Calculated properties

Compound & System & Theory & Remark & IR intensity loss per cell (equivalent single line of the same peak height) [km/mol] \\
\hline
otherwise hydrogen-terminated Si(110) surface & loss peak (mostly the symmetric C-H stretch of CH3 bonded to Si) in the infrared difference spectrum (after less before, reacting groups only, field normal to the surface, 20 cm-1 line width) of the step SiH2CH3* → SiH* + CH4(g) (at two bonded surface atoms (Si-SiH2CH3 and Si-H)), slab model with a cell area of 1.3 nm² & r2SCAN+rVV10 & not checked against measurements; the product may have lower forms & 2.7 \\
amorphous SiO$_{2}$ with a surface OH density of 4.1 nm⁻² & loss peak (mostly the bend of OH bonded to Si) in the infrared difference spectrum (after less before, reacting groups only, field normal to the surface, 20 cm-1 line width) of the step O-H* + (O)2Hf(C5H5)(NMe2)* → (O)3Hf(C5H5)* + HNMe2 (earlier: HfCp(NMe2)3 binds at O-H and loses NMe2 as HNMe2, then the grafted group loses NMe2 as HNMe2 to another O-H), slab model with a cell area of 1.5 nm² & r2SCAN+rVV10 & not checked against measurements; one small patch, and a learned potential made the glass; the product may have lower forms & 29 \\
amorphous InGaZnO4 with 6.9 OH per nm² & loss peak (mostly the O-H stretch of weakly hydrogen-bonded OH bonded to two Zn; the lower in wavenumber of 2 such) in the infrared difference spectrum (after less before, reacting groups only, field normal to the surface, 20 cm-1 line width) of the step O-MoO2Cl* + H2O → O-MoO2(OH)* + HCl (earlier: MoO2Cl2 binds at O-H and loses Cl as HCl), 1.2 nm² cell & r2SCAN+rVV10 & not checked against measurements; one small patch, and a learned potential made the glass; the product may have lower forms & 4.2 \\